Computed values

We ran r²SCAN+rVV10 on O$_2$ on non-crystalline SiO$_2$ with 4.1 F per nm² (coverage 0.69 × 10¹⁴ cm⁻², molecular state) (remark: not checked against measurements; one small patch, and a learned potential made the glass; the surface is metastable, as it has a lower form) and found that its adsorption energy (negative if bound) is -0.21 eV.